Fe3Ni3Se4 (space group Cm) by DFT-PBEsol → formation energy per atom -0.07 eV atom⁻¹
B1 In3 N4 (space group No. 156) by PET-OMat-S (machine-learned potential) → formation energy per atom 0.20 eV atom⁻¹
Ge1 Hf2 N4 (space group No. 6) by DFT-PBE (remark: doubtful: it includes the strain energy of another functional's geometry) → formation energy per atom -1.07 eV atom⁻¹
Ge7 Sn1 (space group No. 31) by PET-OMAD-S (machine-learned potential) → formation energy per atom 0.03 eV atom⁻¹
Br1 Mn2 P1 (space group No. 166) by DFT-r2SCAN (remark: not the ground state; doubtful: it includes the strain energy of another functional's geometry) → formation energy per atom -0.38 eV atom⁻¹
Mn1 Se1 Te1 Zn1 (space group No. 156) by DFT-PBE (remark: not the ground state) → formation energy per atom -0.20 eV atom⁻¹
Bi3 Sb5 (space group No. 8), Cm atomic arrangement with 42% mixed pairs by DFT-r2SCAN (remark: doubtful: it includes the strain energy of another functional's geometry) → formation energy per atom 0.01 eV atom⁻¹
spinel ZnSc$_2$O$_4$ by optB88-vdW (remark: doubtful: it includes the strain energy of another functional's geometry) → formation energy per atom -3.29 eV atom⁻¹
HfGeO4 (space group P-4m2) by revPBE (remark: doubtful: it includes the strain energy of another functional's geometry) → formation energy per atom -2.09 eV atom⁻¹
Lu1 Mo4 Nb1 (space group No. 216) by PET-OMat-S (machine-learned potential) → formation energy per atom 0.03 eV atom⁻¹
CdCuCl4 (space group I-4) by DFT-PBEsol → formation energy per atom -0.77 eV atom⁻¹
NaCl-type silver chloride, NaCl-type starting structure by DFT-PBE → formation energy per atom -0.45 eV atom⁻¹; vs experimental value: formation enthalpy -30.36 kcal/mol (298.15 K)
As1 Hg2 I1 (space group No. 166) by DFT-PBE → formation energy per atom -0.02 eV atom⁻¹
MgSiO3 (space group C2/m) by MACE-MPA-0+D3(BJ) (machine-learned potential) → formation energy per atom -2.84 eV atom⁻¹; vs experimental value: MgSiO3 (enstatite (α1), Pbca): formation enthalpy -1550 kJ/mol (298 K)
As1 B2 Sb1 (space group No. 156) by PET-MAD-S 1.6 (machine-learned potential) → formation energy per atom 0.17 eV atom⁻¹
N3 Nb1 Ta2 (space group No. 143) by MS2 (remark: doubtful: it includes the strain energy of another functional's geometry) → formation energy per atom -1.21 eV atom⁻¹
ZrMo3Si8 (space group C222) by DFT-PBEsol → formation energy per atom -0.51 eV atom⁻¹
B1 In3 P4 (space group No. 47) by DFT-PBEsol → formation energy per atom 0.44 eV atom⁻¹
Ag1 Al2 Ni1 (space group No. 160) by vdW-DF-C09 (remark: doubtful: it includes the strain energy of another functional's geometry) → formation energy per atom -0.06 eV atom⁻¹
Hf1 S1 Se1 (space group No. 156), P3m1 atomic arrangement with 25% mixed pairs by optB88-vdW → formation energy per atom -1.66 eV atom⁻¹
As1 Cu1 Si1 Zr1 (space group No. 129) by SevenNet-l3i5 (machine-learned potential) → formation energy per atom -0.61 eV atom⁻¹
TaWCo6 (space group P4/mmm) by DFT-PBE (remark: doubtful: it includes the strain energy of another functional's geometry) → formation energy per atom -0.13 eV atom⁻¹
Br1 Ge2 N1 (space group No. 31) by DFT-PBE (remark: doubtful: it includes the strain energy of another functional's geometry) → formation energy per atom -0.05 eV atom⁻¹
GeSiCSn (space group P3m1) by DFT-PBEsol → formation energy per atom 0.38 eV atom⁻¹